Computed values

| Compound | Case | Theory | Remark | Infrared intensity (per cell, field normal to the surface) [km/mol] |
|---|---|---|---|---|
| amorphous SiO2 with 4.1 OH per nm² | band of the Hf-N stretch of N bonded to two C and Hf (mixed with the skeletal bend at N bonded to two C and Hf; N-C stretch of CH2 bonded to C and N; the lower in wavenumber of 2 such; 2 modes per cell) at the reacting site before the step O-H* + O-Hf(NEtMe)3* → (O)2Hf(NEtMe)2* + HNEtMe (earlier: Hf(NEtMe)4 binds at O-H and loses NEtMe as HNEtMe), 1.5 nm² cell | rev-vdW-DF2 | not checked against measurements; one small patch, and a learned potential made the glass | 2.5 |